Simulation summary

M05-2X run on wurtzite cadmium selenide, [1-100] axis strained uniaxially by +1% finished: calculated minimum direct band gap = 3.814 eV; vs lab value: unstrained CdSe (α, P63mc): band gap 1.74 eV (298 K)
GFN1-xTB (tight binding) run on Ga3AlPAs3 [No. 160] finished: mean atomic volume = 23 Å³/atom
DFT (PBEsol) run on AlB3N3As [No. 160] finished: enthalpy of formation = -0.5 eV atom⁻¹
r2SCAN meta-GGA run on kotulskite (palladium monotelluride) [No. 194], [1-100] axis strained uniaxially by +1.2% finished: lowest optical-branch frequency at the BZ center (negative for an imaginary mode) = 67.37 cm^-1